Simulation summary

formula & symmetry & system & method & remark & result & experiment \\
\hline
Sn2Cu(311) & Fm-3m, No. 225 & thickness t = 9.6 Å & LDA & - & density of states within about 0.2 eV of the Fermi energy 0.443 states/eV per atom & - \\
Ca2PtO4 & Pbam & (100) surface, 5.7 Å film & SCAN+rVV10 & doubtful: it includes the strain energy of another functional's geometry & specific surface energy 2.17 J/m2 & - \\
rock-salt BaO & Fm-3m, No. 225 & As(O), site fraction 1/16 & SevenNet-l3i5 (machine-learned potential) & - & ΔE_sub 5.11 eV & - \\
PdV(100) & Pnma, No. 62 & thickness t = 9.2 Å & HSE06 & doubtful: it includes the strain energy of another functional's geometry & specific surface energy 0.49 J/m2 & - \\
alpha-PbO2-type GeO2 & Pbcn & Pb substituting for Ge, 1 in 8 & TPSSh & - & calculated largest energy gap near the Fermi level 2.654 eV; calculated occupied-unoccupied gap 2.654 eV & undoped GeO2 (amorphous): optical gap 5.63 eV \\
Sr2TeBr2 & P-3m1, No. 164 & S(Br), site fraction 1/12 & r²SCAN+D3(BJ) & doubtful: the moment doesn't fit the electron count, so bands are partly filled on this k-mesh & net spin magnetic moment per cell 0.556 Bohr magnetons; maximum atom-resolved spin moment 0.098 Bohr magnetons & - \\
Al8Rh & I4/mmm, No. 139 & - & PBEsol+DMFT & - & calculated energy gap 0.00 eV & - \\
W6ZrB7 & C2/c, No. 15 & long dopant–dopant distance & r²SCAN & - & density of states within about 0.4 eV of the Fermi energy 0.343 states/eV per atom & - \\
Sc2Se3 & Fddd & - & HISS & - & calculated energy gap 1.87 eV & band gap 2.13 eV \\
Sr3Al2MoO9 & P-3m1 & N substituting for O (next to 1 Al and 1 Mo), 3.7% N & SOGGA & doubtful: the moment doesn't fit the electron count, so bands are partly filled on this k-mesh & net spin magnetic moment per cell 0.855 Bohr magnetons; maximum atom-resolved spin moment 0.078 Bohr magnetons & - \\
Y4SiAs2Se & I-4m2 & (100) surface, 14.3 Å film & PBEsol & - & density of states within about 0.2 eV of the Fermi energy 0.181 states/eV per atom & - \\
cubic ReO3 & Pm-3m & N substituting for O, 8.33% N & r²SCAN & - & a-axis length 3.751 Å; doped-site bond distance d_avg, averaged over the 2 nearest neighbours 1.835 Å; ΔV_atom/V_atom 0.435 % & - \\
Li2O(001) & P42/mnm, No. 136 & thickness t = 18.4 Å & LDA & - & VBM depth below vacuum 5.23 eV & - \\
Lu2O2Se(11-20) & P-3m1, No. 164 & thickness t = 3.7 Å & HSE06 & - & calculated energy gap 3.14 eV & - \\
Ni5Rh4 & - & (100)-oriented film, around 8 Å thick, {110} surface in the parent cubic setting, substitutional Pt on the outermost Ni sites & r²SCAN & - & total magnetic moment per atom 0.96 Bohr magnetons per atom & - \\
NbCa5N4F2 & Amm2, No. 38 & Ca(i)^{×}, 36-atom supercell & r²SCAN & - & largest host-atom relaxation distance 1.473 Å & - \\
Cd3SbBr3 & Pm, No. 6 & Ga(Cd) (site 1 of 3), site fraction 1/12 & r²SCAN & - & doped-site bond distance d_avg, averaged over the 4 nearest neighbours 3.058 Å; ΔV_atom/V_atom -1.147 % & - \\
Au2Ti(101) & I4/mmm, No. 139 & thickness t = 12.7 Å & HSE06 & doubtful & E_vac − E_F 4.76 eV & - \\
Ti4PbZnN2 & P-6m2, No. 187 & V(Ti)^{×} (site 1 of 2), 32-atom host supercell, chemical potentials taken from the elemental phases & optB88-vdW & doubtful: it includes the strain energy of another functional's geometry & defect formation energy 3.14 eV & - \\
La2TeH4 & R-3m, No. 166 & P(Te), P doping level: 14.3% & r²SCAN & doubtful & cell parameter along the c axis 23.85 Å & - \\
Zn10PdNi & Imm2, No. 44 & - & WC & doubtful: it includes the strain energy of another functional's geometry & ΔE_mix vs. P-62m PdZn5 and P-62m NiZn5 1.419 meV per atom & - \\
CdC4N2H4Cl2 & C2/m, No. 12 & Te(Cl), site fraction 1/4 & GW (G₀W₀@r²SCAN) & - & calculated occupied-unoccupied gap 2.223 eV & - \\
Ca2NCl(11-20) & P63/mmc, No. 194 & thickness t = 3.6 Å & HSE06 & - & E_vac − E_CBM 1.45 eV & - \\
WO3 & Pbcn, No. 60 & Hf(W), site fraction 1/8 & HSE06 & - & calculated occupied-unoccupied gap 0.000 eV & - \\